Simulation summary

Crystal  Symmetry  Functional  Density of states at the Fermi level [per eV per atom]
InNi9Sc2  R-3m, rhombohedral  r2SCAN  0.82